DFT results

r2SCAN gives a (101)-oriented BaCaSn surface in #62 (outermost layer BaSn, subsurface Ba, from the bulk band edges) an electron affinity (EA) of 2.19 eV. HSE06 predicts that a (10-10)-oriented SrRhTeO6 surface in #149 (outermost layer half a plane of SrO2, subsurface Rh, from the bulk band edges) has an electron affinity (EA) of 4.40 eV. r2SCAN+rVV10 predicts that the (11-20) surface of Ge3TeSe2 in P3m1 (ending in Ge3TeSe2 over Ge3TeSe2, from the bulk band edges) has an electron affinity (EA) of 4.17 eV. r2SCAN+rVV10 gives a (110)-oriented AgGaTeSe surface in #9 (outermost layer Ag, subsurface Te, from the bulk band edges) an electron affinity (EA) of 4.46 eV. r2SCAN predicts that a (100)-oriented InAl2N3 surface in #36 (outermost layer InN, subsurface Al, from the bulk band edges) has an electron affinity (EA) of 2.97 eV. HSE06 gives the (010) surface of ZnFe2(AsO4)2(OH)2 in P21/c (ending in OH (out of FeAsO3H) over O, FeAsO2 (out of FeAsO3H), O, Zn, O and FeAsO3H, from the bulk band edges) an electron affinity (EA) of 6.98 eV. HSE06 predicts that the (0001) surface of Ca3Cu2Zn2As4 in P-3m1 (ending in Zn over As, from the bulk band edges) has an electron affinity (EA) of 3.21 eV. HSE06 gives the (001) surface of monoclinic AlNbO4 in C2/m (ending in 2 O over Al, from the bulk band edges) an electron affinity (EA) of 3.21 eV.